DFT results

Compound  Space group  Case  Theory  Remark  Result
HfCo  -  (110) film, about 9 Å thick  DFT (PBE)  -  density of electronic states g(E) within roughly 0.2 eV on either side of the Fermi level 0.690 states/eV per atom
HfNi2Si2  I4/mmm  (100) surface, 7.5 Å film  DFT (PBEsol)  -  density of electronic states g(E) within roughly 0.2 eV on either side of the Fermi level 0.827 states/eV per atom
CaF2-type cobalt disilicide  -  (111) face, 12.3 Å thick film  DFT (PBEsol)  -  density of electronic states g(E) within roughly 0.2 eV on either side of the Fermi level 0.520 states/eV per atom
ZnPtAs2  R3m  (11-20) surface, 6.0 Å film  DFT (PBE)  -  density of electronic states g(E) within roughly 0.2 eV on either side of the Fermi level 0.461 states/eV per atom
ZnIn2  I4/mcm  -  DFT (PBE)  -  density of electronic states g(E) within roughly 0.2 eV on either side of the Fermi level 0.395 states/eV per atom
alpha-elemental tantalum  -  (110) face, 11.6 Å thick film  DFT (PBEsol)  -  density of electronic states g(E) within roughly 0.2 eV on either side of the Fermi level 1.333 states/eV per atom
TiSi  -  (001) film, about 10 Å thick, with C for the outermost Si  DFT (LDA)  -  density of electronic states g(E) within roughly 0.2 eV on either side of the Fermi level 0.759 states/eV per atom
ZrTaS$_{2}$Se$_{2}$  Pm, monoclinic  atomically thin sheet, 1 ML  rev-vdW-DF2  doubtful  density of electronic states g(E) within roughly 0.2 eV on either side of the Fermi level 0.407 states/eV per atom
AgCuIn$_{4}$  I422, tetragonal  -  DFT (PBEsol)  -  density of electronic states g(E) within roughly 0.2 eV on either side of the Fermi level 0.386 states/eV per atom
HfZr$_{5}$Au$_{2}$Ag  Fmm2, orthorhombic  (100) face, 4.6 Å thick film  DFT (r2SCAN)  -  density of electronic states g(E) within roughly 0.2 eV on either side of the Fermi level 1.360 states/eV per atom
RuO2  P42/mnm  (001) surface, 4.6 Å film  DFT (PBEsol)  -  density of electronic states g(E) within roughly 0.2 eV on either side of the Fermi level 0.677 states/eV per atom
ZrTiSiGe  P2$_{1}$/m, monoclinic  (100) face, 9.7 Å thick film  DFT (PBE)  -  density of electronic states g(E) within roughly 0.2 eV on either side of the Fermi level 0.855 states/eV per atom
HfZrNbN$_{3}$  Imm2, orthorhombic  (010) face, 4.5 Å thick film  DFT (PBEsol)  doubtful  density of electronic states g(E) within roughly 0.2 eV on either side of the Fermi level 0.454 states/eV per atom
LaCuSb$_{2}$  P4/nmm, tetragonal  (100) face, 4.4 Å thick film  DFT (r2SCAN)  doubtful  density of electronic states g(E) within roughly 0.2 eV on either side of the Fermi level 0.388 states/eV per atom
CoFe  Cmmm, orthorhombic  (100) face, 8.3 Å thick film  DFT (PBEsol)  doubtful  density of electronic states g(E) within roughly 0.2 eV on either side of the Fermi level 1.036 states/eV per atom
HfRh$_{3}$  Pm$\bar{3}$m, cubic  (111) face, 9.1 Å thick film  AM05  -  density of electronic states g(E) within roughly 0.2 eV on either side of the Fermi level 1.045 states/eV per atom
KNi$_{2}$Se$_{2}$  I4/mmm, tetragonal  (100) face, 7.7 Å thick film  WC  -  density of electronic states g(E) within roughly 0.2 eV on either side of the Fermi level 1.092 states/eV per atom
NbRh  -  (110) film, about 8 Å thick, with Ir for the outermost Rh  DFT (LDA)  -  density of electronic states g(E) within roughly 0.2 eV on either side of the Fermi level 1.153 states/eV per atom
V$_{3}$Mn  Cmmm, orthorhombic  (010) face, 6.4 Å thick film  DFT (PBE)  doubtful  density of electronic states g(E) within roughly 0.2 eV on either side of the Fermi level 1.446 states/eV per atom
Sn  -  (110) film, about 12 Å thick, with Si for the outermost Sn  DFT (PBEsol)  -  density of electronic states g(E) within roughly 0.2 eV on either side of the Fermi level 0.700 states/eV per atom
PtSi$_{2}$C$_{2}$Sn  Imm2, orthorhombic  (010) face, 4.8 Å thick film  DFT (PBE)  -  density of electronic states g(E) within roughly 0.2 eV on either side of the Fermi level 0.314 states/eV per atom
HfZrAl$_{6}$  I4mm, tetragonal  (100) face, 4.0 Å thick film  DFT (PBEsol)  -  density of electronic states g(E) within roughly 0.2 eV on either side of the Fermi level 0.650 states/eV per atom
indium metal  R$\bar{3}$m, rhombohedral  (10$\bar{1}$1) face, 5.8 Å thick film  PW91  doubtful  density of electronic states g(E) within roughly 0.2 eV on either side of the Fermi level 0.672 states/eV per atom
γ-Nb$_{4}$N$_{3}$  -  (100) face, 4.4 Å thick film  DFT (PBEsol)  -  density of electronic states g(E) within roughly 0.2 eV on either side of the Fermi level 0.554 states/eV per atom
TiNbMo$_{2}$  Imm2, orthorhombic  -  DFT (PBE)  -  density of electronic states g(E) within roughly 0.2 eV on either side of the Fermi level 0.841 states/eV per atom
Ti$_{2}$Ga  P6$_{3}$/mmc, hexagonal  (10$\bar{1}$0) face, 3.9 Å thick film  DFT (PBEsol)  -  density of electronic states g(E) within roughly 0.2 eV on either side of the Fermi level 2.088 states/eV per atom
NiCuAl$_{2}$  P4/mmm, tetragonal  (110) face, 6.2 Å thick film  PW91  doubtful  density of electronic states g(E) within roughly 0.2 eV on either side of the Fermi level 0.408 states/eV per atom
CoNiIn$_{2}$  P4/mmm, tetragonal  (110) face, 8.6 Å thick film  DFT (LDA)  -  density of electronic states g(E) within roughly 0.2 eV on either side of the Fermi level 0.741 states/eV per atom; DOS spin polarization near E$_{F}$ -10.87 %; maximum atom-resolved spin moment 0.367 Bohr magnetons
W$_{2}$MoSi$_{6}$  -  (001)-oriented film, ~10 Å thick ({100} of the parent tetragonal lattice)  DFT (PBE)  -  density of electronic states g(E) within roughly 0.2 eV on either side of the Fermi level 0.516 states/eV per atom
PdNi  P$\bar{3}$m1, trigonal  (10$\bar{1}$0) face, 9.2 Å thick film  DFT (PBEsol)  -  density of electronic states g(E) within roughly 0.2 eV on either side of the Fermi level 1.638 states/eV per atom; DOS spin polarization near E$_{F}$ -66.80 %; maximum atom-resolved spin moment 0.792 Bohr magnetons
TiSn$_{2}$SSe$_{5}$  Cm, monoclinic  atomically thin sheet, number of layers: 2  DFT (PBE)  -  density of electronic states g(E) within roughly 0.2 eV on either side of the Fermi level 0.241 states/eV per atom
NiAl$_{2}$  P2$_{1}$/m, monoclinic  (010) face, 4.2 Å thick film  DFT (PBE)  -  density of electronic states g(E) within roughly 0.2 eV on either side of the Fermi level 0.545 states/eV per atom